Calculated properties

When the reaction AlH(CH3)2* → Al(CH3)2* + H* on Al-terminated γ-TiAl(110) precovered with 17.5 Al per nm² (periodic surface cell of 1.37 square nanometres) is calculated with optB88-vdW//rev-vdW-DF2 (remark: the same calculation in rev-vdW-DF2 missed its lab check on clean surfaces' barriers), the transition-state energy relative to the gas-phase reactant is -0.88 eV and the change in transition-state energy from the clean surface, with both energies relative to the gas is 0.57 eV. We ran optB88-vdW//rev-vdW-DF2 on the elementary step CH3CH2I(ad) → CH3CHI(ad) + H(ad) on acac-modified Rh(111) (ligand density 1.9 nm⁻²) (1.57 nm² cell, acac: acetylacetonate) (remark: the same calculation in rev-vdW-DF2 missed its lab check on clean surfaces' barriers; any barrier to entering the layer is left out) and found that its transition-state energy relative to the gas-phase reactant is -0.28 eV. When the RuO4* → RuO3* + O* step on CsCl-type RuSi(110) with Ru/Si termination and 16.5 Ru atoms nm⁻² of precoverage (periodic surface cell of 0.97 square nanometres) is calculated with RPBE//rev-vdW-DF2 (remark: the surface itself rearranges; the program warned about an electronic state), the transition-state energy relative to the gas-phase reactant is -5.31 eV and the change in transition-state energy from the clean surface, with both energies relative to the gas is -3.00 eV. We ran r2SCAN+rVV10//rev-vdW-DF2 on the reaction MoH2Cp2* → MoH2(Cp)* + (Cp)* on Si-terminated tetragonal MoSi2(112) precovered with 19.4 Mo per nm² (periodic surface cell of 1.65 square nanometres) (remark: the same calculation in rev-vdW-DF2 missed its lab check on clean surfaces' barriers; the surface itself rearranges; DFT didn't follow the whole path) and found that its transition-state energy relative to the gas-phase reactant is -4.37 eV. When H2O(ads) → OH(ads) + H(ads) on WSi2(112) (tetragonal, Si termination, O precoverage 14.5 nm⁻²) (periodic surface cell of 1.24 square nanometres) is calculated with rev-vdW-DF2 (remark: this method missed its lab check on clean surfaces' barriers; the layer has a lower arrangement that the search missed; the surface itself rearranges; the layer rearranges into a higher form than its reference, and a lower one may exist; may include a further rebuilding of the surface; any barrier to entering the layer is left out; only an estimate, as no saddle converged), the transition-state energy relative to the gas-phase reactant is 0.14 eV. We ran optB88-vdW//rev-vdW-DF2 on the reaction HI* → H* + I* on Ir(111) precovered with 1.9 (MeCp) per nm² (periodic surface cell of 1.61 square nanometres) (remark: the same calculation in rev-vdW-DF2 missed its lab check on clean surfaces' barriers; any barrier to entering the layer is left out; the saddle is mainly another motion than the bond's breaking) and found that its transition-state energy relative to the gas-phase reactant is -0.30 eV. When Si2Cl6(ads) → SiCl2SiCl3(ads) + Cl(ads) on Si-terminated NbSi2(10-12), CH3O-precovered at 3.9 nm⁻² (periodic surface cell of 1.53 square nanometres) is calculated with RPBE//rev-vdW-DF2 (remark: the layer rearranges into a higher form than its reference, and a lower one may exist; any barrier to entering the layer is left out), the transition-state energy relative to the gas-phase reactant is 1.55 eV. When the elementary step RuF5* → RuF4* + F* on Al-covered Ru(0001) with 13.8 preadsorbed Al atoms per nm² (periodic surface cell of 1.02 square nanometres) is calculated with r2SCAN+rVV10//rev-vdW-DF2 (remark: the same calculation in rev-vdW-DF2 missed its lab check on clean surfaces' barriers; further bonds break past the saddle), the transition-state energy relative to the gas-phase reactant is -7.20 eV and the change in transition-state energy from the clean surface, with both energies relative to the gas is -2.69 eV. When the reaction Sc(N(CH3)2)3* → Sc(N(CH3)2)2* + N(CH3)2* on Al/Sc-terminated Al3Sc(111) precovered with 3.4 N(CH3)2 per nm² (periodic surface cell of 2.03 square nanometres) is calculated with RPBE//rev-vdW-DF2 (remark: the layer rearranges into a higher form than its reference, and a lower one may exist), the transition-state energy relative to the gas-phase reactant is 2.69 eV and the change in transition-state energy from the clean surface, with both energies relative to the gas is 2.96 eV. When the reaction AlH2(hfac)* → AlH(hfac)* + H* on Cu(111) (hfac: hexafluoroacetylacetonate) is calculated with RPBE//rev-vdW-DF2 (remark: the saddle is mainly another motion than the bond's breaking; the top lies below the separated reactants or products), the transition-state energy relative to the gas-phase reactant is -0.39 eV. We ran optB88-vdW//rev-vdW-DF2 on I transfer to the surface (AlI3* → AlI2* + I*) on the Al-terminated Al3Ti(110) slab with a preadsorbed F layer of 15.0 atoms nm⁻² (periodic surface cell of 1.4 square nanometres) (remark: the same calculation in rev-vdW-DF2 missed its lab check on clean surfaces' barriers; the layer has a lower arrangement that the search missed; the surface itself rearranges; the layer rearranges into a higher form than its reference, and a lower one may exist; may include a further rebuilding of the surface; any barrier to entering the layer is left out; only an estimate, as no saddle converged) and found that its transition-state energy relative to the gas-phase reactant is -0.02 eV. We ran optB88-vdW//rev-vdW-DF2 on the reaction Ru(acac)3* → Ru(CH3C(O)CC(CH3)O)(acac)2* + H* on Al-terminated RuAl(100) precovered with 1.9 CH3CH(CH2)CH3 per nm² (1.61 nm² cell, acac: acetylacetonate) (remark: the same calculation in rev-vdW-DF2 missed its lab check on clean surfaces' barriers; any barrier to entering the layer is left out) and found that its transition-state energy relative to the gas-phase reactant is -1.89 eV. We ran RPBE//rev-vdW-DF2 on Si2Cl6* dissociation to 2 SiCl3* on NiSi(111) (mixed Ni/Si termination) with a CO coverage of 6.9 nm⁻² (periodic surface cell of 1.16 square nanometres) (remark: the surface itself rearranges; only an estimate, as no saddle converged) and found that its transition-state energy relative to the gas-phase reactant is 4.60 eV. We ran optB88-vdW//rev-vdW-DF2 on the reaction MoO2(acac)2* → MoO2(acac)* + acac* on Mo(321) precovered with 9.0 NH per nm² (1.67 nm² cell, acac: acetylacetonate) (remark: the same calculation in rev-vdW-DF2 missed its lab check on clean surfaces' barriers; the barrier may be far too high, as the path may not begin at the reactant's lowest pose; the surface itself rearranges; the layer rearranges into a higher form than its reference, and a lower one may exist; the search may have missed a lower arrangement of the layer; any barrier to entering the layer is left out; only an estimate, as no saddle converged) and found that its transition-state energy relative to the gas-phase reactant is -2.76 eV. We ran rev-vdW-DF2 on the reaction Co(tmeda)Cl2* → CoCl2* + tmeda* on Co/Si-terminated CoSi(100) precovered with 14.1 Si per nm² (1.56 nm² cell, tmeda: tetramethylethylenediamine) (remark: this method missed its lab check on clean surfaces' barriers; the surface itself rearranges; a lower path, on which other bonds change too, may exist; only an estimate, as no saddle converged; further bonds break past the saddle) and found that its transition-state energy relative to the gas-phase reactant is -1.45 eV. When the reaction Ti(CH3)2Cp2* → Ti(cyclo[CCHCHCHCH])(CH3)2(Cp)* + H* on Si-terminated C54-TiSi2(111) precovered with 5.5 I per nm² (periodic surface cell of 1.82 square nanometres) is calculated with RPBE//rev-vdW-DF2 (remark: the surface itself rearranges; the layer rearranges into a higher form than its reference, and a lower one may exist), the transition-state energy relative to the gas-phase reactant is 3.38 eV. When the reaction Ni(CH2CHCH2)2* → Ni(CH2CHCH2)* + CH2CHCH2* on Ni-terminated δ-Ni2Si(100) (axes b < a < c) precovered with 2.9 N(CH3)2 per nm² (1.05 nm² cell) is calculated with r2SCAN+rVV10//rev-vdW-DF2 (remark: the same calculation in rev-vdW-DF2 missed its lab check on clean surfaces' barriers; the layer rearranges into a higher form than its reference, and a lower one may exist; DFT didn't follow the whole path), the transition-state energy relative to the gas-phase reactant is -1.50 eV. We ran RPBE//rev-vdW-DF2 on the dissociation of adsorbed RhCl3 into adsorbed RhCl2 and adsorbed Cl on the Si-terminated (011) surface of MnP-type RhSi (b < a < c setting) precovered with 15.2 H per nm² (periodic surface cell of 1.58 square nanometres) (remark: the saddle has no imaginary mode on a rigid slab) and found that its transition-state energy relative to the gas-phase reactant is -1.41 eV and its change in transition-state energy from the clean surface, with both energies relative to the gas is 1.47 eV. We ran RPBE//rev-vdW-DF2 on the dissociation of Ta(CH3)3Cl2* into Ta(CH3)2Cl2* and CH3* on the Al-terminated Al3Ta(110) slab precovered by C2H5 at 5.0 per nm² (periodic surface cell of 1.4 square nanometres) (remark: the barrier may be too high, as the path starts above the reactants' lowest state; a lower path may have been missed; DFT didn't follow the whole path) and found that its transition-state energy relative to the gas-phase reactant is 2.53 eV. We ran RPBE//rev-vdW-DF2 on the reaction Pt(CH3)3(Cp)* → Pt(CH3)2(Cp)* + CH3* on Si-terminated PtSi(011) (axes b < a < c) precovered with 3.8 CH3 per nm² (1.58 nm² cell) (remark: the saddle is mainly another motion than the bond's breaking) and found that its transition-state energy relative to the gas-phase reactant is 1.11 eV. We ran optB88-vdW//rev-vdW-DF2 on SiI3N(CH3)2* → N(CH3)2* + SiI3* on the Sc/Si-terminated ScSi(010) surface (lattice parameters c < a < b) (remark: the same calculation in rev-vdW-DF2 missed its lab check; it probably has a faster way to split; only an estimate, as no saddle converged; a reactant or product has no intact minimum) and found that its transition-state energy relative to the gas-phase reactant is -1.46 eV. When SiCl4(ads) → SiCl3(ads) + Cl(ads) on Si-terminated IrSi(011), axes b < a < c, at an Si precoverage of 7.6 nm⁻² (periodic surface cell of 1.57 square nanometres) is calculated with RPBE//rev-vdW-DF2 (remark: the saddle is mainly another motion than the bond's breaking), the transition-state energy relative to the gas-phase reactant is 0.98 eV. We ran rev-vdW-DF2 on Br transfer to the surface (MoBr4* → MoBr3* + Br*) on the Si-terminated Mo3Si(110) slab with a preadsorbed H layer of 14.8 atoms nm⁻² (periodic surface cell of 1.35 square nanometres) (remark: this method missed its lab check on clean surfaces' barriers; the layer rearranges into a higher form than its reference, and a lower one may exist) and found that its transition-state energy relative to the gas-phase reactant is -2.76 eV and its change in transition-state energy from the clean surface, with both energies relative to the gas is 0.68 eV.